Computed values

| Crystal | Symmetry | System | Theory | Remark | Result |
|---|---|---|---|---|---|
| SrSiAs₂ | - | slab model of the (110) surface, film thickness ~10 Å, plane indexed on the ordered lattice, P replacing the outermost As atoms | r²SCAN | - | calculated lowest direct band-gap energy E_dir 1.663 eV |
| GaInTe | - | slab model of the (112̄0) surface, around 8 angstroms thick, outermost indium swapped out for scandium | optB88-vdW | - | WF 4.58 eV |
| monoclinic SnZrS₃Se | C2/m | neutral Zr monovacancy, 24-atom supercell, referenced to the pure elements | DFT-LDA | doubtful: it includes the strain energy of another functional's geometry | formation enthalpy 7.53 eV |
| monoclinic PdIrCoY₄ | P2/m | - | DFT-LDA | doubtful: it includes the strain energy of another functional's geometry | E_f -0.56 eV per atom |
| hexagonal Sn₃Pt₂RhLa₃ | P6̄2m | (101̄0) facet, slab thickness = 13.1 Å | r²SCAN | - | average nearest-neighbor distance ⟨d_NN⟩ 2.882 Å; z_max − z_min of the slab's atomic positions 11.69 Å; minimum distance between any two atoms 2.758 Å |
| tetragonal Cu₃RuS₄ | I4̄2m | neutral Cu antisite on the Ru site, 32-atom supercell, referenced to the pure elements | DFT-LDA | doubtful: it includes the strain energy of another functional's geometry | formation enthalpy 0.57 eV |
| tetragonal Nb₂ZrN | P4/nmm | (100) facet, slab thickness = 6.6 Å | r²SCAN | - | surface energy 2.49 J/m² |
| tetragonal ordered Ga₁.₅Al₁.₅N₂P | P4̄m2 | - | MGGAC | - | calculated largest energy gap near the Fermi level 1.223 eV; calculated highest occupied to lowest unoccupied eigenvalue gap 1.223 eV |
| tetragonal Si₄CGe₃ | P4̄m2 | neutral C monovacancy, periodic cell with 64 atoms | HSE | - | electronic DOS in a window of about ±0.4 eV centered on the Fermi energy 0.103 states/eV per atom |
| zincblende silicon carbide | - | Mn on the Si site, on 1 of 16 sublattice sites | GGA-PBEsol | - | total spin magnetic moment of the cell 3 μ_B; largest single-site spin moment (m_max) 2.303 μ_B |
| trigonal Mn₆CN₂ | P3̄1m | - | GGA-PBEsol | - | aggregate shear-wave velocity V_S 3.870 km s⁻¹; θ_D from the mean sound velocity 612.3 K |
| rhombohedral BaB₂SnO₆ | R3̄ | vanadium on the Sn site, on 1 of 4 sublattice sites | AM05 | - | total spin magnetic moment of the cell 1 μ_B; largest single-site spin moment (m_max) 0.941 μ_B |